First-principles data

We ran MACE-MPA-0 (machine-learned potential) on Si-site Mg in tetragonal Hf2Si (I4/mcm) (1 in 8) and found that its ΔE_sub is 3.4 eV.
When Si-site Fe in hexagonal Hf5Si3 (P63/mcm) (1 in 12) is calculated with r²SCAN+rVV10 (remark: doubtful: it includes the strain energy of another functional's geometry), the ΔE_sub is 2.5 eV.
We ran LDA on Cd substituting for Sn in Mn3SnGe2 (P6/mmm) (1 in 6) (remark: doubtful: it includes the strain energy of another functional's geometry) and found that its ΔE_sub is 1.8 eV.
We ran PBEsol on Zn substituting for Pd in Ti6PdAu (Pm-3) (1 in 4) and found that its ΔE_sub is 0.8 eV.
We ran r²SCAN on Zr-site Bi (8-fold site) in Mn5Si3-type Zr5Si3 (P63/mcm) (1 in 20) and found that its ΔE_sub is 3.4 eV.
When Pt-site Co in tetragonal Pt2Si (1 in 16) is calculated with rev-vdW-DF2 (remark: doubtful: it includes the strain energy of another functional's geometry), the ΔE_sub is 0.6 eV.
When O-site P (site 2 of 8) in monoclinic Hf3ZrO8 (Pm) (1 in 16) is calculated with BEEF-vdW (remark: doubtful: it includes the strain energy of another functional's geometry), the ΔE_sub is 7.8 eV.
We ran vdW-DF2 on Ir substituting for Bi in MgBi2O6 (P42/mnm) (1 in 8) (remark: doubtful: it includes the strain energy of another functional's geometry) and found that its ΔE_sub is -1.5 eV.